Calculated properties

According to r²SCAN with HSE06's shift, non-crystalline 50.4Ta2O5-49.6GeO2 (mol%) (remark: a learned potential made the glass) has a theoretical Tauc gap of 4.90 eV and a refractive index at 633 nm of 1.942.
According to r²SCAN with HSE06's shift, amorphous Sb18Ge16Se55Te11 (remark: a learned potential made the glass) has a refractive index at 1550 nm of 2.902.
At the r²SCAN level, non-crystalline 29In2O3·38.7ZnO·32.3SnO2 (remark: a learned potential made the glass) shows a static dielectric constant of 15.3.
At the r²SCAN level, amorphous Sb33Ge17S50 (remark: a learned potential made the glass) shows a static dielectric constant of 17.4.
According to r²SCAN, non-crystalline 67SiO2-33MgO (mol%) (remark: a learned potential made the glass) has a formation energy of -2.91 eV/atom.
At the r²SCAN with HSE06's shift level, amorphous Ge23S39Se38 (remark: a learned potential made the glass) shows a refractive index at 1550 nm of 2.200.
According to r²SCAN, amorphous Ni64Ir18P18 (remark: a learned potential made the glass) has a density of 11.13 g/cm³, a mean coordination of 11.7, a mean bond length of 2.510 Å and a formation energy of -0.163 eV/atom.
At the r²SCAN level, non-crystalline 63HfO2·37ZrO2 (remark: a learned potential made the glass) shows a static dielectric constant of 20.4.